Relaxed structures from a DFT study of the aqueous equilibrium [Pd(CH3N5)(OH)(H2O)2]⁺ ⇌ [Pd(CH2N5)(OH)(H2O)2] + H⁺; ligand, in any protonation state: 5-aminotetrazolate

They can include metastable forms and fragments. Learned potentials proposed many of the starting structures.

A dissolved species (1 C, 7 H, 5 N, 3 O and 1 Pd atoms, singlet), relaxed in B3LYP-D4 in a continuum of water:
17
pbc="F F F"
Pd -0.593 0.199 -0.8
N 0.176 -0.014 2.641
C 1.093 -0.407 1.72
N 0.922 -0.316 0.385
N 2.076 -0.744 -0.179
N 2.891 -1.077 0.766
N 2.322 -0.884 1.971
H -0.768 0.117 2.26
H 0.264 -0.415 3.57
O -1.855 0.381 0.715
O -2.158 0.676 -2.117
O 0.752 -0.034 -2.403
H -2.121 1.315 0.73
H 0.45 -0.687 -3.058
H -2.012 1.508 -2.6
H -2.992 0.8 -1.63
H 1.553 -0.42 -1.97

A dissolved species (1 C, 7 H, 5 N, 3 O and 1 Pd atoms, singlet), relaxed in B3LYP-D4 in a continuum of water:
17
pbc="F F F"
Pd 0.796 -1.096 0.532
N -2.24 0.361 -0.407
C -1.133 1.08 -0.539
N 0.113 0.678 -0.222
N 0.952 1.702 -0.49
N 0.31 2.703 -0.95
N -0.994 2.345 -0.993
H -2.101 -0.615 -0.085
H -3.135 0.721 -0.72
O 1.575 -2.762 1.288
O -1.001 -1.945 0.339
O 2.698 -0.175 0.725
H -1.71 2.989 -1.331
H 0.937 -3.482 1.174
H -1.143 -2.506 1.118
H 2.668 0.687 0.263
H 3.407 -0.686 0.3

A dissolved species (1 C, 7 H, 5 N, 3 O and 1 Pd atoms, singlet), relaxed in B3LYP-D4 in a continuum of water:
17
pbc="F F F"
Pd -0.257 0.655 -0.749
N 0.464 -2.583 0.434
C 0.208 -1.586 1.322
N -0.115 -0.323 0.977
N -0.366 0.338 2.131
N -0.197 -0.483 3.113
N 0.164 -1.699 2.657
H 0.677 -2.25 -0.513
H 0.995 -3.375 0.784
O -1.226 2.171 0.348
O -0.473 1.721 -2.545
O 0.586 -0.808 -1.783
H -0.822 3.048 0.23
H -0.061 1.226 -3.276
H 1.517 -0.553 -1.888
H -0.028 2.587 -2.531
H -1.064 1.912 1.288

A dissolved species (1 C, 7 H, 5 N, 3 O and 1 Pd atoms, singlet), relaxed in B3LYP-D4 in a continuum of water:
17
pbc="F F F"
Pd -0.682 0.076 -0.768
N 0.317 -0.005 2.622
C 1.186 -0.39 1.652
N 0.928 -0.341 0.329
N 2.058 -0.744 -0.297
N 2.943 -1.024 0.601
N 2.445 -0.817 1.836
H -0.653 0.091 2.3
H 0.476 -0.383 3.551
O -1.837 0.35 0.816
O -2.348 0.462 -1.986
O 0.511 -0.344 -2.453
H -2.009 1.305 0.859
H 1.394 -0.556 -2.059
H -2.239 1.253 -2.543
H -3.133 0.636 -1.436
H 0.643 0.433 -3.024

A dissolved species with 12 outer waters (1 C, 31 H, 5 N, 15 O and 1 Pd atoms, singlet), relaxed in B3LYP-D4 in a continuum of water:
53
pbc="F F F"
Pd -0.479 0.702 0.433
N -0.181 -1.022 3.378
C 0.947 -0.451 2.854
N 0.98 0.252 1.709
N 2.271 0.588 1.503
N 2.98 0.106 2.47
N 2.19 -0.553 3.337
H -1.028 -0.505 3.111
H -0.121 -1.22 4.375
O -1.744 0.961 1.955
O -1.961 1.213 -0.939
O 0.768 0.295 -1.181
H -1.482 1.766 2.429
H 1.613 -0.085 -0.888
H -1.723 2.079 -1.398
H -2.832 1.324 -0.478
H 1.014 1.164 -1.662
O -0.256 -1.474 -3.141
H 0.13 -0.91 -2.439
H -1.225 -1.432 -2.958
O 2.041 -4.717 3.664
H 2.42 -3.953 4.17
H 2.76 -5.013 3.086
O 0.356 0.035 -5.334
H -0.439 0.54 -5.561
H 0.094 -0.518 -4.551
O -4.222 -1.686 -0.158
H -5.145 -1.966 -0.246
H -4.266 -0.772 0.208
O -2.894 -0.935 -2.509
H -3.383 -1.349 -1.761
H -2.552 -0.111 -2.103
O 3.038 -2.555 5.031
H 2.619 -2.434 5.896
H 2.744 -1.774 4.485
O 3.211 2.659 -0.204
H 2.88 1.934 0.385
H 3.205 3.454 0.35
O 2.408 1.715 -4.65
H 2.486 2.381 -5.35
H 1.666 1.121 -4.937
O 1.447 2.525 -2.264
H 1.879 2.322 -3.136
H 2.155 2.716 -1.598
O -4.034 0.937 0.734
H -3.25 1 1.364
H -4.709 1.554 1.051
O -0.176 -3.733 2.25
H 0.608 -4.094 2.721
H -0.258 -2.819 2.598
O -1.143 3.367 -2.194
H -1.239 4.187 -1.686
H -0.171 3.186 -2.224
